RbBa₄TaNb₁₂O₂₂ (I4mm) | r²SCAN | cell volume per atom: 13.7 Å³ per atom
NbV₃O₁₀(110) surface (P2₁) | r²SCAN | surface energy γ: 0.51 J/m^2
tricalcium dinitride (Ca₃N₂) (P1̄) | PBEsol | calculated Eg^dir: 0.39 eV [expt.: Ca3N2 (α, anti-bixbyite, Ia-3): band gap 1.55 eV]
CmC₆ (Cmcm) | r²SCAN | largest atomic magnetic moment: 6.39 μ_B | saturation magnetization: 0.00 T | absolute spin polarisation at the Fermi level: 0.00 % | min(E_non-FM) − EFM: -35 meV per magnetic atom
Sc₃Ag₂Zn₂(001) surface (I4/mmm) | r²SCAN | surface energy γ: 1.38 J/m^2
Ca18Ac9P8NBr36 (P3m1) | an estimate of Ce³⁺'s light (r2SCAN+U ΔSCF and a learned potential's force constants) | estimated Stokes shift of the Ce³⁺ emission: 0.40 eV | predicted full width at half maximum of each of the two Ce³⁺ emission sub-bands at 300 K: 264 meV
Cs5AsSe4 (P21) | HSE06+D3 | cell volume per atom: 38.4 Å³ per atom
Ba₇Ca₈Ni(O₂)₁₆ (P1) | r²SCAN | shear modulus G: 36 GPa | Young's modulus (Y): 95 GPa
Cs₂InAlF₆(111) surface (Fm3̄m), alternate slab termination | r2SCAN+rVV10 (remark: may be polar) | surface energy γ: 0.58 J/m^2
LiMg₂Pd₂ (I4/mmm) | r²SCAN | shear modulus G: 32 GPa | Young's modulus (Y): 84 GPa
Mg₅PtV₁₂O₃₆(211̄) surface (P1̄) | r²SCAN (remark: perhaps lowered by a distortion) | surface energy γ: 0.99 J/m^2
RbC9 (P63/mmc) | r²SCAN | D_calc: 2.39 g cm⁻³ | decomposition energy ΔEd (compound minus competing phases): 15 meV per atom | atomization energy per atom: 6.97 eV atom⁻¹ | N(EF): 0.26 per eV per atom